| Crystal | System | Functional | Remark | Result |
|---|---|---|---|---|
| a free-standing (111) film of 3 cation layers cut from polar orthorhombic (Pca21) HfO2 | polar axis c, with 1 × (F⁻ added on the positive face and O replaced by F on the negative face) per 45 Å² cell | HSE06 on r²SCAN+rVV10 geometries | not checked against measurements; the k-mesh can miss a band edge | ionisation energy (polarization's positive face) 8.31 eV; ionisation energy (polarization's negative face) 7.71 eV; electron affinity (polarization's positive face) 2.54 eV; electron affinity (polarization's negative face) 1.93 eV; calculated band gap (counting any surface states) 5.77 eV |
| the reaction CH2OH* → CHOH* + H* on Ni/Si-terminated NiSi(111) | - | r²SCAN+rVV10//rev-vdW-DF2 | not checked against measurements | reaction energy (each species adsorbed separately) -0.09 eV |
| isolated Na⁰–I⁰ atom pair | collision: head-on, energy: CM frame, electronic state: lowest found | scalar-relativistic LDA | not checked against measurements | distance of closest approach (at 1000 eV) 0.519 Å; distance of closest approach (at 3000 eV) 0.3473 Å |
| (101) surface of α-cristobalite SiO2 with a single-silanol density of 4.9 nm⁻² | Cl atom (in Cl3H2MoO2; bonded to Mo; one of 3 alike) of the adsorbed product of the step O-MoOCl3* + H2O → O-MoCl3(OH)2* (earlier: MoOCl4 binds at O-H and loses Cl as HCl), adsorbate coverage of 0.61 per nm² | r²SCAN ΔSCF on r²SCAN+rVV10 geometries | its lab check passed, but had no case like this; the product may have lower forms | core-level Cl 2p3/2 binding energy (from the vacuum level of the adsorbate-free surface, calibrated to one measured line) 204.74 eV |